hafnium zirconate (HfZrO4) (Cmmm) was studied in SevenNet-l3i5 (machine-learned potential), where its total-energy difference E − E_I41/a equals -9.46 meV per atom. Within DFT-PBEsol, tetragonal scheelite bismuth orthovanadate (initial space group C2/c) (remark: doubtful: it includes the strain energy of another functional's geometry) is found to have a total-energy difference E − E_I41/a of -0.010 meV per atom.